Simulation summary

## Cp adsorbed on Si-terminated C49-TiSi2(021) (axes a < c < b)
optB88-vdW//rev-vdW-DF2 results
remark: the same calculation in rev-vdW-DF2 missed its lab check
ΔE_f [CH4(g)/H2(g) reference]: 5.24 eV